Computed values

Crystal & Space group & System & Method & Remark & Result & measured \\
\hline
orthorhombic CaTiO₃ & Pnma, #62 & Lu replacing Ca, 1/8 substitution & DFT-PBEsol & - & substitution energy -0.7 eV & - \\
Sc4PdZnGa2 & R-3m & (11-20) surface, 4.7 Å film & DFT-HSE06 & doubtful: it includes the strain energy of another functional's geometry & E_surf 1.4 J/m2 & - \\
MnI4 & P-1 & - & optB88-vdW & doubtful: the moment doesn't fit the electron count, so bands are partly filled on this k-mesh & largest local magnetic moment (spin contribution) 3.201 Bohr magnetons & - \\
orthorhombic AuCu & Pmma, #51 & neutral Au antisite on the Cu site, 32-atom supercell & HSEsol & - & electronic DOS in a window of about ±0.4 eV centered on the Fermi energy 0.217 states/eV per atom & - \\
monoclinic Hf₂ZrTiSe₈ & C2/m, #12 & sheet, 1 layer thick & PET-OMAD-S+D3(BJ) (machine-learned potential) & - & cleaving energy 0.8 J/m2 & - \\
monoclinic Ta₂SnO₆ & C2/m, #12 & (010) surface, 5.8 Å thick film & DFT-r2SCAN & - & E_vac − E_CBM 2.9 eV & - \\
orthorhombic ordered Ga₀.₅Al₀.₅Sb & Pmn2₁, #31 & (100) surface, 4.3 Å thick film & HSEsol+SOC & - & calculated E_gap 1.9 eV & - \\
TiCo₂Si & - & (110) film, approximately 8 Å thick, with Ni on the outermost Co sites & DFT-PBEsol & - & electronic DOS in a window of about ±0.2 eV centered on the Fermi energy 0.759 states/eV per atom; spin polarisation near the Fermi level 13.18 % & - \\
Al3B5P5As3 & P3m1 & Hg substituting for Al (site 2 of 3), 1 in 9 & DFT-HSE06 & - & substitution energy 2.2 eV & - \\
tetragonal V₃Mo₂Rh & P4/mmm, #123 & - & PET-OMat-S (machine-learned potential) & - & V/N 14 Å³/atom & - \\
trigonal RbAgPtF₆ & P312, #149 & neutral Ag self-interstitial, 27-atom cell, μ_i = μ_i(pure element) & DFT-HSE06 & doubtful: it includes the strain energy of another functional's geometry & formation energy E_f 2.2 eV & - \\
tetragonal Pd₅InSe & P4/mmm, #123 & - & DFT (LDA) & - & electronic DOS in a window of about ±0.4 eV centered on the Fermi energy 0.438 states/eV per atom & - \\
trigonal Sn₃SeTe₂ & P3̄m1, #164 & Cl replacing Se, 1/4 substitution & DFT (LDA) & doubtful: it includes the strain energy of another functional's geometry & substitution energy -0.1 eV & - \\
tetragonal MgAl₂O₄ & I4₁/amd, #141 & As replacing Mg, 1/4 substitution & DD-r2SCANH & - & calculated largest energy gap near the Fermi level 3.713 eV; calculated HOMO-LUMO gap 3.713 eV; net spin magnetization integrated over the cell 1 Bohr magnetons; largest local magnetic moment (spin contribution) 0.439 Bohr magnetons & - \\
orthorhombic Sr₃SSe₂ & Immm, #71 & (010) surface, 9.2 Å thick film & WC & - & IP 4.1 eV & - \\
Hf2IrPd & Cmcm & (010) surface, 9.6 Å film & DFT-PBEsol & - & electronic DOS in a window of about ±0.2 eV centered on the Fermi energy 0.936 states/eV per atom & - \\
rhombohedral CdCl₂ & R3̄m, #166 & sheet, 1 layer thick & DFT (LDA) & - & E_vac − E_CBM 3.7 eV & - \\
cubic Ti₆Pt₇Al₁₆ & Fm3̄m, #225 & - & DFT-PBEsol & - & E_f -0.8 eV/atom & - \\
hexagonal Ti₄AlC₃ & P6₃/mmc, #194 & - & DFT-r2SCAN & - & lattice parameter a 3.073 angstrom; c 23.57 angstrom & - \\
zincblende CdTe & F4̄3m, #216 & - & DFT-r2SCAN & - & calculated largest energy gap near the Fermi level 1.156 eV; calculated HOMO-LUMO gap 1.156 eV & band gap = 1.5 eV (sphalerite, at Γ) \\
tetragonal La₂AsTe & P4/mmm, #123 & neutral As antisite on the Te site, 32-atom cell, μ_i = μ_i(pure element) & MACE-MPA-0 (machine-learned potential) & - & formation energy E_f -0.3 eV & - \\
Hf2Sn & I4/mmm & - & DFT-PBEsol & - & V/N 21 Å³/atom & - \\
Ru3CoNi2Al6 & I4/mmm & - & DFT-HSE06 & - & electronic DOS in a window of about ±0.4 eV centered on the Fermi energy 0.144 states/eV per atom & - \\
hexagonal Zn₃Se₂Te & P6₃mc, #186 & (101̄0) surface, 7.1 Å thick film & DFT-r2SCAN & - & calculated E_gap 1.9 eV & - \\